Simulation summary

Calculations on the third transition state in the aqueous cleavage of the Ge-N bond of GeF3-NHGe(OH)3 (a cluster model of the oxidised surface of a nitride of Ge) by H2O2 (keeping its O-O bond) (3 further explicit waters, etchant at 1 mol/L, associative path; at this point: 2 H transfers) with ωB97M-V/SMD//B3LYP-D4 yield a Wiberg bond index of the Ge–N bond to the leaving group of 0.68, a q_IAO(central Ge) of 1.83 e and a charge of the departing N atom in the intrinsic atomic orbital basis of -1.01 e.